With r2SCAN+rVV10, we obtain for bis(ethylcyclopentadienyl)ruthenium adsorbed on a full inhibitor layer of butanethiol (bound by BuSH → C4H9S* + ½ H2; 7.0 per nm²), less one molecule per cell, on bare Rh(111) (0.99 nm² cell) (remark: r2SCAN+rVV10's magnetism here may be an artefact; the reference layer relaxed to a lower form) a minimum distance between hydrogen atoms of the molecule and hydrogen atoms of the inhibitors of 2.20 angstrom, a z-position of the precursor Ru relative to the top heavy atom of the undisturbed layer of 3.1 angstrom and a net molecular charge in the adsorbed state (Bader partitioning) of 0.02 e.

With r2SCAN+rVV10, we obtain for (2,4-dimethylpentadienyl)(ethylcyclopentadienyl)ruthenium adsorbed on a full inhibitor layer of 3-hexyne (bound by hexyne → C6H9* + ½ H2; 2.7 per nm²) on bare Cu(111) (1.48 nm² cell) a minimum distance between hydrogen atoms of the molecule and hydrogen atoms of the inhibitors of 2.23 angstrom, a z-position of the precursor Ru relative to the top heavy atom of the undisturbed layer of 2.4 angstrom and a net molecular charge in the adsorbed state (Bader partitioning) of 0.00 e.

With r2SCAN+rVV10, we obtain for tetrakis(dimethylamido)hafnium adsorbed on a full inhibitor layer of (dimethylamino)dimethyl(3,3,3-trifluoropropyl)silane (bound by SiMe2(C2H4CF3)(NMe2) + H* → SiC5H10F3* + C2H7N; 1.7 per nm²) on amorphous HfO2 with 6.7×10¹⁴ OH/cm² (1.19 nm² cell) (remark: one patch of a glass that a learned potential made) a minimum distance between hydrogen atoms of the molecule and hydrogen atoms of the inhibitors of 2.17 angstrom, a z-position of the precursor Hf relative to the top heavy atom of the undisturbed layer of 1.2 angstrom and a net molecular charge in the adsorbed state (Bader partitioning) of 0.03 e.

Calculations on trihydrido(trimethylamine)aluminium adsorbed on a full inhibitor layer of butanethiol (bound by BuSH → C4H9S* + ½ H2; 5.7 per nm²), less one molecule per cell, on clean Ru(0001) surface (1.57 nm² cell) with r2SCAN+rVV10 yield a minimum distance between hydrogen atoms of the molecule and hydrogen atoms of the inhibitors of 2.20 angstrom, a z-position of the precursor Al relative to the top heavy atom of the undisturbed layer of 1.2 angstrom and a net molecular charge in the adsorbed state (Bader partitioning) of 0.02 e.